ZrTaS4 in P2/m
functional: DFT-LDA
density of states within about 0.4 eV of the Fermi level: 0.392 states/eV per atom